Computed values

Experimentally, Si0.5Ge0.5 (alloy, amorphous) has an optical gap of 1.43 eV (film, hydrogenated a-Si,Ge:H, about 50 at.% Ge, magnetron sputtered, Tauc plot). With PBEsol, we obtain for zinc-blende SiGe in F-43m (at 1.5 GPa) a calculated Eg of 0.4 eV.

With HSE06, we obtain for Sr4TeS3 in Pm-3m (remark: doubtful: it includes the strain energy of another functional's geometry) a mixing energy relative to SrS and SrTe in the Fm-3m structure of 86.54 meV per atom.

With LDA, we obtain for Na2CaPbBr6 in R3 (remark: doubtful: it includes the strain energy of another functional's geometry) a heat of formation of -1.7 eV per atom.

With r2SCAN, we obtain for Zr5Co in P4/mmm (on the lattice of Ti5Co) an average nearest-neighbor distance of 2.720 Å and an average distance from the Zr site to its first coordination shell of 2.869 Å.